Computed values

AlN (P6$_3$mc, No. 186), B4 structure, compression ∥ [2$\bar{1}$$\bar{1}$0], uniaxial stress state; r²SCAN; strain energy (at 12% compressive strain) 211.2 meV/atom; strain energy (at 14% compressive strain) 301.1 meV/atom